ZrPt5Co2 in I4/mmm, spins ferromagnetic
functional: HSE06
calculated band gap: 0.00 eV

Sc6AlGaN8 in C2
functional: PBEsol
calculated band gap: 0.39 eV